Simulation summary

* monoclinic hafnium(IV) oxide, Si dopant on a Hf site neighboring a Si dopant on a Hf site, charge -2, C1 symmetry, local vibrational mode: the 2nd highest of 2, mainly a stretch of O-Si: RPBE at r2SCAN's lattice (remark: its lab check passed, but had no case like this; may lie within the host's longitudinal optical band) harmonic wavenumber ν̃ 807 cm^-1
* α-aluminum(III) oxide (R-3c), Ca dopant on an Al site neighboring H in an interstitial position, charge +1, C1 symmetry, local vibrational mode: the highest of 3, mainly a stretch of O-H: PBEsol at r2SCAN's lattice (remark: rough, as the stretch pulls hard on its neighbours) harmonic wavenumber ν̃ 2823 cm^-1
* hafnon (hafnium(IV) silicate), B dopant on a Si site neighboring H in an interstitial position, charge 0, C1 symmetry, local vibrational mode: the 3rd highest of 4: PBEsol at r2SCAN's lattice (remark: its lab check passed, but had no case like this; may lie within the host's longitudinal optical band) harmonic wavenumber ν̃ 1101 cm^-1
* beta-trisilicon tetranitride, C dopant on a N site neighboring a C dopant on a Si site, charge 0, Cs symmetry, local vibrational mode: the 2nd highest of 3, mainly a stretch of N-C, in a phonon gap: r2SCAN (remark: its lab check passed, but had no case like this; may lie within the host's longitudinal optical band) harmonic wavenumber ν̃ 766 cm^-1, harmonic frequency with both ¹²C atoms of the defect replaced by ¹³C 759 cm^-1, harmonic vibrational frequency with one ¹⁴N atom 1.55 Å from the defect's C replaced by ¹⁵N 756 cm^-1
* H–Ge(100)(2×1) with one Ge–H bond per dimer atom, band of the Mo-Cl stretch of Cl bonded to Mo (mixed with the skeletal bend at Mo bonded to Cl, Ge and two O; one mode per cell) at the reacting site after the step Ge-H* + MoO2Cl2 → Ge-MoO2Cl* + HCl, simulation cell of 1.3 nm²: r2SCAN+rVV10 (remark: the product may have lower forms) band position (harmonic approximation) 427 cm^-1, harmonic frequency of the deuterated isotopologue (D replacing H) 427 cm^-1
* otherwise H-covered Si(110), band of the Si-H stretch of SiH bonded to two Cl and Ge (one mode per cell) at the reacting site after the step SiH2Cl2(g) → SiHCl2* + H* (at two bonded surface atoms (bare Ge and bare Ge)), 1.3 nm² cell: rev-vdW-DF2 (remark: the product may have lower forms) band position (harmonic approximation) 2170 cm^-1
* 4H-carborundum (P63mc), N in an interstitial position, 4H polytype, charge +1, C1 but nearly Cs symmetry, local vibrational mode: the highest of 3, mainly a stretch of C-N: r2SCAN harmonic wavenumber ν̃ 1418 cm^-1, harmonic frequency ω with nitrogen-15 substituted for the defect's nitrogen-14 atom 1395 cm^-1, harmonic LVM frequency ω with ¹³C instead of ¹²C at one C neighbor 1.32 Å from the defect N atom 1391 cm^-1
* wurtzite GaN (P63mc), B on Ga's site next to a vacancy of Ga, charge -3, C1 symmetry, local vibrational mode: the 3rd highest of 6 found about its light atoms, in a phonon gap: PBEsol at r2SCAN's lattice (remark: its lab check passed, but had no case like this; the defect has a further local mode, which wasn't calculated; further local modes may be missing) harmonic wavenumber ν̃ 511 cm^-1